Computed values

## C3H3FN2O3 [P21/m]
HSE06+D3(BJ) results
calculated band gap: 4.72 eV

## MoIr [Pnma], -3% uniaxial strain along [001]
PET-OMAD-S (machine-learned potential) results
energy relative to the unstrained cell: 16.94 meV/atom
uniaxial stress, positive in tension: -13.22 GPa

## NiAs-type IrSb
hybrid DFT (HSE06) results
remark: doubtful: it includes the strain energy of another functional's geometry
formation energy: -0.34 eV per atom

## tetragonal Co₈Pt [I4/mmm]
DFT (PBEsol) results
transverse speed of sound in a polycrystal: 3.252 km/s
elastic Debye temperature: 485.6 K

## rhombohedral BaCaSbBr [R3̄m]
DFT (PBEsol) results
remark: without LO-TO splitting
highest zone-center phonon: 179 cm⁻¹

## tetragonal MnPd₈ [I4/mmm], (110)-plane biaxial strain: -1.5%
DFT (LDA) results
magnetic moment: 0.56 μB per atom

## orthorhombic Cd₄Zn₄Se₇Te [Pmm2]
evGW@r2SCAN results
calculated band gap: 1.66 eV

## GaBiTe [Pnma]
M06-2X results
calculated smallest direct gap: 3.089 eV